DFT results

crystal; space group; system; method; remark; surface energy per unit area [J/m^2]
orthorhombic MoGe₂ (molybdenum digermanide); Pnma, no. 62; (001)-oriented surface, 17.1 Å thick film; DFT (PBE); doubtful: it includes the strain energy of another functional's geometry; 2.17